First-principles data

[HSE] ordered AlSe0.5S0.5 (#65), 1/1 SL: mean distance from Se to its 5 nearest neighbours = 2.620 Å